According to GGA-PBEsol, a Fe_Ru center in Ru2SiZn (P4/mmm) (dopant: Fe, 12.5%) (remark: doubtful: the cell, or its vacuum, may be too small for this result) has a mean distance from the doped site to its 13 nearest neighbours of 2.678 Å.